First-principles data

With DFT-PBEsol, we obtain for the band of the antisymmetric Si-C stretch of CH3 bonded to Si (mixed with the rock of CH3 bonded to Si; 2 modes per cell) at the reacting site after the step SiMe3(NMe2) → SiMe3* + NMe2* on bare monoclinic HfO2(-111) (1.3 nm² cell) (remark: such values missed their lab check in r2SCAN+rVV10; the product may have lower forms) an intensity-weighted mean harmonic frequency of 658 cm-1.
With DFT-r2SCAN, we obtain for B on Ga's site next to Mn on Ga's site in wurtzite GaN (P63mc) (charge +1, C1 symmetry, local vibrational mode: the 9th highest of 10, in a phonon gap) (remark: its lab check passed, but had no case like this) a harmonic wavenumber of 431 cm-1, a harmonic LVM frequency for ¹⁰B instead of ¹¹B at the defect B site of 434 cm-1 and a harmonic wavenumber after ¹⁴N → ¹⁵N isotope substitution at an N site 1.67 Å from the defect B atom of 425 cm-1.
Calculations on the band of the scissor of NH2 bonded to Hf and Si (3 modes per cell) at the reacting site before the step N-HfCl3* + N2H4 → N-HfCl2(NHNH2)* + HCl (earlier: HfCl4 binds at N-H and loses Cl as HCl) on β-Si3N4(0001) with surface densities of 6.0 nm⁻² for NH2 and 6.0 nm⁻² for NH (1.5 nm² cell) with DFT-PBEsol (remark: such values missed their lab check in r2SCAN+rVV10) yield an intensity-weighted mean harmonic frequency of 1494 cm-1.
With RPBE at r2SCAN's lattice, we obtain for a defect pair of a gallium monovacancy and a silicon-for-gallium substitution (V_Ga–Si_Ga) in 3C-GaP (charge -2, Cs symmetry, local vibrational mode: the highest of 4, mainly a stretch of P-Si) an ω_harm (64-site cell, 1 k-point) of 480 cm-1.
With HSE06 at r2SCAN's lattice, we obtain for a defect pair of an indium monovacancy and a silicon-for-gallium substitution (V_In–Si_Ga) in CuAu-I ordered InGaAs2 (P-4m2) (In and Ga in alternate (001) planes (the real alloy is mostly random), charge 0, C1 symmetry, local vibrational mode: the highest of 3) an ω_harm (64-site cell, 1 k-point) of 373 cm-1.
With PBEsol at r2SCAN's lattice, we obtain for a defect pair of a nitrogen-for-arsenic substitution and a copper-for-gallium substitution (N_As–Cu_Ga) in zinc-blende GaAs (F-43m) (charge -2, C3v symmetry, local vibrational mode: the 2nd highest of 2) an ω_harm (64-site cell, 1 k-point) of 411 cm-1.
Calculations on a defect pair of a substitutional silicon dopant and a substitutional arsenic dopant (Si_Ge–As_Ge) in diamond-cubic Ge (at the measured lattice, charge +1, C3v symmetry, local vibrational mode: the 2nd highest of 2, mainly a stretch of As-Si) with DFT-PBEsol yield an ω_harm (64-site cell, 1 k-point) of 345 cm-1.
Calculations on the band of the rock of SiH2 bonded to two O (mixed with the bend of OH bonded to Ga and Si; one mode per cell) at the reacting site after the step O-SiH2(NHtBu)* + H2O → O-SiH2(OH)* + tBuNH2 (earlier: SiH2(NHtBu)2 binds at O-H and loses NHtBu as tBuNH2) on amorphous InGaZnO4 with 6.9 OH per nm² (1.2 nm² cell) with rev-vdW-DF2 (remark: such values missed their lab check in r2SCAN+rVV10; one small patch, and a learned potential made the glass; the product may have lower forms) yield a harmonic wavenumber of 648 cm-1.
Calculations on the band of the bend of CH bonded to two C and Ir (mixed with the rock of CH2 bonded to two C; the 8th highest in wavenumber of 8 such; one mode per cell) at the reacting site after the step O-H* + Ir(EtCp)(cod) → O-Ir(cod)* + EtCpH (cod = 1,5-cyclooctadiene) on α-cristobalite SiO2(101) with 4.9 single silanols per nm² (1.6 nm² cell) with DFT-PBEsol (remark: such values missed their lab check in r2SCAN+rVV10; another conformer than in r2SCAN+rVV10; the product may have lower forms) yield a harmonic wavenumber of 819 cm-1.
With HSE06 at r2SCAN's lattice, we obtain for a defect pair of a silicon monovacancy and a phosphorus-for-silicon substitution (V_Si–P_Si) in hafnon (HfSiO4) (charge 0, C1 symmetry, local vibrational mode: the highest of 2, mainly a stretch of O-O) (remark: its lab check passed, but had no case like this; may lie within the host's longitudinal optical band) a harmonic wavenumber of 1261 cm-1.
Calculations on a defect pair of a silicon-for-indium substitution and an oxygen-for-phosphorus substitution (Si_In–O_P) in ZB InP (charge 0, Cs symmetry, local vibrational mode: the 3rd highest of 8) with DFT-r2SCAN yield a harmonic wavenumber of 401 cm-1, an ω_harm (64-site cell, 1 k-point) of 399 cm-1, an ω_harm (¹⁶O→¹⁸O at defect O) of 400 cm-1 and a harmonic LVM frequency ω with ³⁰Si instead of ²⁸Si as the defect Si atom of 395 cm-1.
With DFT-PBEsol, we obtain for the band of the symmetric Mo-O stretch of O bonded to Mo (one mode per cell) at the reacting site after the step O-H* + MoO2Cl2 → O-MoO2Cl* + HCl on Si0.5Ge0.5(100), with OH on each dimer's Si and H on its Ge, on alternate sides of the row (1.2 nm² cell) (remark: one random arrangement of the alloy; the product may have lower forms) a harmonic wavenumber of 970 cm-1.
With RPBE, we obtain for a defect pair of a nitrogen-for-sulfur substitution and a nitrogen-for-sulfur substitution (N_S–N_S) in tungstenite (WS2) (P63/mmc) (2H polytype, at the measured lattice, charge 0, Cs symmetry, local vibrational mode: the 3rd highest of 8, shared by the defect's N and N) a harmonic wavenumber of 589 cm-1.
Calculations on the band of the C-H stretch of CH3 bonded to N (the lower in wavenumber of 2 such; 2 modes per cell) at the reacting site after the step SiMe3(NMe2) → SiMe3* + NMe2* on clean Rh(111) (1.0 nm² cell) with rev-vdW-DF2 (remark: such values missed their lab check in r2SCAN+rVV10; the product may have lower forms) yield an intensity-weighted mean harmonic frequency of 2768 cm-1.
Calculations on the band of the Si-C stretch of CH3 bonded to Si (mixed with the wag of SiH2 bonded to C and Ge; one mode per cell) at the reacting site after the step SiH3CH3(g) → SiH2CH3* + H* (at two bonded surface atoms (bare Ge and bare Ge)) on Si(110) covered with hydrogen except at the reacting site (1.3 nm² cell) with DFT-PBEsol (remark: the product may have lower forms) yield a harmonic wavenumber of 692 cm-1.
Calculations on the band of the bend of CH bonded to two C and Ru (mixed with the C-C stretch of CH bonded to two C and Ru; the 2nd highest in wavenumber of 7 such; one mode per cell) at the reacting site after the step RuCp2 → C10H9Ru* + H* (RuCp2 dissociates at a C-H bond of a ring) on iridium(111) carrying a quarter monolayer of oxygen in fcc hollows, (2×2) (1.0 nm² cell) with r2SCAN+rVV10 (remark: such values missed their lab check in r2SCAN+rVV10; the product may have lower forms) yield a harmonic wavenumber of 1306 cm-1.